Cd3 S2 Se2 Zn1 [No. 156]; GGA-PBE; volume: 26.2 Å^3/atom
zinc-blende GeC [F-43m], +1.2% uniaxial strain along [111]; HSE06+D3(BJ)-ATM; computed Eg^dir: 4.106 eV
Ge1 Mg4 N8 Si2 Sn1 [No. 1]; GGA-PBEsol; volume: 11.7 Å^3/atom
rock-salt ErSb [Fm-3m], +2% biaxial strain in the (111) plane, other dimensions held; RPBE; electronic DOS in a window of about ±0.2 eV centered on the Fermi energy: 7.462 states/eV per atom; average band velocity magnitude at EF: 0.396 10⁵ m/s; spin polarization near the Fermi level: -96.08 %; maximum site-projected spin moment: 2.638 μ_B [measured: unstrained ErSb (Fm-3m): ordered moment = 7 μB (for Er)]
CrTi3HfN5 [I4mm]; GGA-PBEsol; E_form: -1.61 eV per atom
C3 Si1 Zr2 [No. 8]; GGA-PBEsol; volume: 12.0 Å^3/atom
stannite copper manganese tin sulfide; SevenNet-0 (machine-learned potential); volume: 20.6 Å^3/atom
Bi1 I1 O2 Th2 [No. 99]; r²SCAN (remark: doubtful: it relaxed to a cell whose proportions differ from the given one's by over 8%); modulus of rigidity (Hill average): 25.23 GPa; VRH Young's modulus: 57.48 GPa; elastic stiffness coefficient c11: 132.3 GPa; elastic stiffness coefficient c12: 16.17 GPa; elastic stiffness coefficient c13: 9.76 GPa
orthorhombic TaNi3, +1% uniaxial strain along [001]; GGA-PBE; electronic DOS in a window of about ±0.2 eV centered on the Fermi energy: 0.627 states/eV per atom; E_strain: 0.895 meV atom⁻¹; uniaxial stress (tension positive): 2.467 GPa
Nb1 O6 Ru1 Sr2 [No. 123], at 1.5 GPa; r²SCAN; electronic DOS in a window of about ±0.2 eV centered on the Fermi energy: 0.122 states/eV per atom; spin polarization near the Fermi level: -94.70 %; maximum site-projected spin moment: 0.609 μ_B
platinum(IV) selenide, 2D sheet; HSE; ionization potential: 6.19 eV
Mo2 S7 Se1 W2 [No. 156], at 2 GPa; r²SCAN+D3(BJ); computed Eg^dir: 1.298 eV